Simulation summary

Crystal  System  Functional  Remark  Axial component b of the ¹⁸¹Ta hyperfine tensor (A∥ = A_iso + 2b) [MHz]
baddeleyite-type hafnium oxide  Ta(Hf)-Zr(Hf) complex, charge 0, spin 1/2, about C1 symmetry, nucleus: Ta with 7 O at 2.01 to 2.23 Å, part of the defect and with the most spin  HSE06  transition-metal guests' couplings missed their lab check; the orbital term is left out, and may be large; the isotropic part lacks core polarization; in a test radical the isotropic part was over 25% off the all-electron value  82.5